When TiC3O8 (C2) is calculated with MACE-MPA-0 (machine-learned potential) (remark: without LO-TO splitting), the highest optical phonon frequency at Γ is 1136 cm-1.
When CdRbSb (P4/nmm) (+2.4% biaxial strain in the (001) plane) is calculated with r2SCAN (remark: without LO-TO splitting), the highest optical phonon frequency at Γ is 132 cm-1.